Simulation summary

[PBEsol] Mn7Pd9 [I4/mmm] (remark: not the ground state): mean atomic volume = 14.4 A^3/atom
[HSE06] MgHg2Zn3Te6 [P3m1], -3.6% biaxial strain in the (10-10) plane, other dimensions held: computed minimum direct band gap = 1.338 eV, directionally averaged hole effective mass (harmonic mean) = 0.271 m_0, strain energy per atom = 28.64 meV per atom, half-trace of the in-plane stress tensor (compression negative) = -4.222 GPa
[r2SCAN] ScHf3Co8 [R3m]: mean atomic volume = 13.1 A^3/atom
[SCAN+rVV10] Pd2B [Pnnm], -2.4% uniaxial strain along [010]: density of states within about 0.2 eV of the Fermi energy = 0.265 states/eV per atom
[r2SCAN] CrNiCo4Al2 [R-3m]: formation energy per atom = -0.21 eV atom⁻¹
[HSE06+BSE] Pb3P2O8 [C2/m]: refractive index at 589 nm including excitonic effects = 2.216; vs expt.: Pb3P2O8 (hexagonal): refractive index 1.95 (at 589 nm)
[r2SCAN] In2Al5P4As3 [R3m]: computed minimum direct band gap = 1.661 eV
[r2SCAN] ordered Y2HfAs2.5P0.5 [Cm], +1.2% uniaxial strain along [010]: density of states within about 0.4 eV of the Fermi energy = 0.267 states/eV per atom, strain energy per atom = 1.438 meV per atom, longitudinal stress in uniaxial tension (+) or compression (−) = 1.733 GPa
[r2SCAN] Ti3In [P4/mmm]: mass density = 5.914 g cm⁻³, avg. NN distance rNN = 2.835 Å, lattice parameter a = 3.270 Å, cell length c = 6.786 Å, mean distance between the Ti site and its first-shell neighbors = 2.953 Å
[LAK] WSi3C4 [R3m]: computed VBM–CBM gap = 0.00 eV
[r2SCAN+D3(BJ)] beta-PbO [Pbcm], -0.8% uniaxial strain along [001]: conduction-band effective mass = 0.35 m_0
[HSE06] HP-clinoenstatite magnesium metasilicate, +2% biaxial strain in the (100) plane: computed minimum direct band gap = 6.572 eV, median optical transition energy = 14.57 eV; vs expt.: unstrained MgSiO3 (enstatite, Pbca): band gap 8.8 eV (300 K, normal-incidence specular reflectance)